According to DFT-r2SCAN, UNa2S3 in C2/m has a ⟨V_Bader⟩(Na) of 9.4 Å^3, a ⟨V_Bader⟩(U) of 19.6 Å^3 and a ⟨V_Bader⟩(S) of 33.5 Å^3. At the DFT-r2SCAN level, Ga5AgCa6 in Cmmm shows a ⟨V_Bader⟩(Ca) of 14.9 Å^3, a ⟨V_Bader⟩(Ag) of 33.6 Å^3 and a ⟨V_Bader⟩(Ga) of 34.1 Å^3.